Simulation summary

Within PBEsol, a (11-20) film of SrCu (about 8 Å thick) is found to have a calculated band gap Eg of 0.00 eV.
A Li-for-Pd substitution (Li_{Pd}) in BaPdAg2Ga4 (space group #166) (1 out of 4) was studied in optB88-vdW (remark: doubtful: it includes the strain energy of another functional's geometry), where its energy of substitution equals 0.31 eV.
Within r²SCAN, Ir substituting for Si in SiO2 (space group P6322) (1 in 12) is found to have a total magnetization of the cell of 1 μ_B and a highest spin moment of any atom of 0.429 μ_B.
Within TASK, a neutral O interstitial (O_{i}) in SrCoO6At (space group #149) (cell size N_atoms = 27) (remark: doubtful: differences from other cells or methods may come from unequal k-meshes, smearings or other settings) is found to have a highest spin moment of any atom of 1.219 μ_B.
Within MACE-MPA-0 (machine-learned potential), RbLi2YCl6 (space group #148) is found to have a single-crystal elastic constant C44 of 4.48 GPa, a νH of 0.284, a speed of sound (longitudinal, polycrystalline) of 3.185 km s⁻¹, a polycrystalline shear wave velocity of 1.748 km s⁻¹ and an elastic Debye temperature θD of 186.4 K.
Within r²SCAN, Hf7ZrV6Fe6W4 (space group R3m) is found to have an average volume per atom of 16.1 Å3/atom.
Within PBEsol, the Hf2Mn3Fe(10-10) surface (space group #194) (12.5 Å thick) is found to have a density of electronic states g(E) within roughly 0.2 eV on either side of the Fermi level of 1.156 states/eV per atom, a spin polarization near the Fermi level of 8.29 % and a highest spin moment of any atom of 3.051 μ_B.
Within PET-OMat-S (machine-learned potential), Sn substituting for V in V2MoIr (space group Fm-3m) (1 in 16) is found to have an energy of substitution of 1.19 eV.